Computed values

formula	system	method	remark	lower limit of log10 of the uptake rate on Mo(110) over that on fluorinated Al2O3 (250 °C)	lower limit of log10 of the uptake rate on Mo(110) over that on fluorinated Al2O3 (400 °C)	lower limit of log10 of the uptake rate on Mo(110) over that on fluorinated Al2O3 (550 °C)	upper limit of log10 of the uptake rate on Mo(110) over that on fluorinated Al2O3 (250 °C)	upper limit of log10 of the uptake rate on Mo(110) over that on fluorinated Al2O3 (400 °C)	upper limit of log10 of the uptake rate on Mo(110) over that on fluorinated Al2O3 (550 °C)
bare Mo(110) versus amorphous Al2O3 with 7.2 F per nm²	initial uptake of MoF6 with no inhibitor, partial pressure of the precursor: 10 Pa	transition-state theory on rev-vdW-DF2//r2SCAN+rVV10 (no better than guessing on published processes)	this method missed its lab check on sticking probabilities; first steps on ideal surfaces, not a film's selectivity; one patch of a glass that a learned potential made; the limits are for a further step that takes 1 s or no time; the slab has a lower form; this approach missed its lab check on selectivity; uptake on Mo(110) may be too high; uptake on fluorinated Al2O3 is rough	0.0	0.0	0.0	1.1	4.5	6.6